Computed values

With PW91, we obtain for InGaAs2 (Cm) (Cm order with 44% unlike pairs) (remark: doubtful: it includes the strain energy of another functional's geometry) an enthalpy of formation of -0.27 eV per atom. With DFT-PBEsol, we obtain for ScInAl2N4 (Pm) an enthalpy of formation of -1.10 eV per atom.